DFT results

third intermediate along the aqueous HF₂⁻ etching pathway of SiO₂, modeled as Si-O bond cleavage in the SiF₃-OSi(OH)₃ cluster, 4 further explicit waters, etchant at 1 mol/L, associative path; at this point: adduct | B3LYP-D4/C-PCM | Si-O bond distance (bond to the leaving group): 1.912 Å
the second transition state in the aqueous cleavage of the Si-O bond of SiF3-OSiH3 (a cluster model of SiO2) by F⁻, 6 further explicit waters, etchant at 1 mol/L, associative path; at this point: Si-O forms | B3LYP-D4/C-PCM | Si-O bond distance (bond to the leaving group): 1.677 Å | unsigned wavenumber of the imaginary mode: 69 cm-1 | forming Si–O bond distance: 3.014 Å | angle between the incoming and leaving groups at the reaction center: 78 deg
the first intermediate in the aqueous cleavage of the Si-O bond of Si(NH2)3-OSiH3 (a cluster model of silicon oxynitride) by HO2⁻ (keeping its O-O bond), 3 further explicit waters, etchant at 1 mol/L, associative path; at this point: adduct | B3LYP-D4/C-PCM | Si-O bond distance (bond to the leaving group): 1.832 Å
third intermediate along the aqueous HF₂⁻ etching pathway of SiO₂, modeled as Si-O bond cleavage in the Si(OSiH₃)F₂-OSiH₃ cluster, 4 further explicit waters, etchant at 1 mol/L, associative path; at this point: adduct | B3LYP-D4/C-PCM | Si-O bond distance (bond to the leaving group): 1.905 Å
gas-phase reaction SiF(OH)₃ + H₂O → Si(OH)₄ + HF | ωB97X-D3(BJ) | Si-O distance (new bond, first product): 1.64 Å | MBO of the newly formed Si–O bond in product 1: 1.25 | q_Si (Hirshfeld, product 1): 0.57 e | r(H–F) for the bond formed in the second product: 0.93 Å | MBO of the newly formed H–F bond in product 2: 0.97